Compound & Space group & Method & Remark & Energy of mixing from EuGa4 and EuAl4 in the I4/mmm structure [meV/atom] \\
\hline
EuAl₂Ga₂ & #139 & GGA-PBE & doubtful: the cell and its end members may not have kept one structure & -58.73 \\